{"compound": "GaB2P2Sb(11-20)", "space_group": "P3m1", "system": "3.6 Å thick", "method": "r2SCAN", "ionization potential [eV]": 5.53}